First-principles data

Fr2PbCl4 (I4/mmm)
functional: r²SCAN+SOC
reciprocal of the direction-averaged inverse hole effective mass: 0.344 m_e

Bi2InSbTe6 (Cm)
functional: r2SCAN
reciprocal of the direction-averaged inverse hole effective mass: 0.364 m_e